We ran DFT (LDA) on titanium niobium nitride (TiNbN2) [P2/m, monoclinic] and found that its mean distance from the Ti site to its 6 nearest neighbours is 2.103 Å.
We ran DFT-PBEsol on ruthenium titanium silicide (RuTiSi4) [R-3m, rhombohedral] and found that its volume is 15.3 Å³ per atom.
We ran DFT-PBE on 2H-SiC [P63mc, hexagonal] (-1.2% biaxial strain in the (10-10) plane) and found that its mean electron effective mass is 0.36 electron masses. Measurements on unstrained SiC (alpha, wurtzite, P63mc) find an electron mass of 0.6 m_e (300 K).
We ran MEAM (force field) on FeCo3 intermetallic [P4/mmm, tetragonal] (-1% biaxial strain in the (001) plane) and found that its energy relative to the unstrained cell is 1.623 meV/atom and its mean in-plane stress, positive in tension is -2.232 GPa.
We ran MACE-MPA-0 (machine-learned potential) on K2GeO3 [C2/c] and found that its lowest optical phonon at the zone centre (negative if imaginary) is -79.96 cm⁻¹.
When VNi2 [I4/mmm] (on the lattice of TaNi2) is calculated with DFT-PBEsol, the density of states within about 0.2 eV of the Fermi level is 0.826 states/eV per atom and the mean Fermi velocity is 2.141 10⁵ m/s.
When lead mercury zinc sulfide (PbHg2Zn2S5) [Imm2, orthorhombic] is calculated with DFT-r2SCAN, the volume is 24.4 Å³ per atom.
We ran SevenNet-0 (machine-learned potential) on potassium lanthanum telluride (KLaTe2) [R-3m, rhombohedral] and found that its formation energy is -1.54 eV per atom.
We ran DFT-PBEsol on LiNbO3-type MgSiO3 (-3% uniaxial strain along [0001]) and found that its calculated smallest direct gap is 5.392 eV. Measurements on unstrained MgSiO3 (enstatite, Pbca) find a band gap of 8.8 eV (300 K, normal-incidence specular reflectance).
When B1 ScSe (+2.4% uniaxial strain along [111]) is calculated with WC, the density of states within about 0.2 eV of the Fermi level is 0.640 states/eV per atom, the mean Fermi velocity is 6.169 10⁵ m/s, the energy relative to the unstrained cell is 2.503 meV/atom and the uniaxial stress, positive in tension is 1.498 GPa.
When ordered Ge2.5Si0.5N4 [I-4, tetragonal] is calculated with DFT-PBE, the volume is 11.4 Å³ per atom.
When α-GeTe is calculated with DFT-PBE (remark: without LO-TO splitting), the highest zone-center phonon frequency is 135 cm⁻¹. Experimentally, it has a highest zone-centre phonon of 140 cm⁻¹ (rhombohedral, A1 mode, Raman).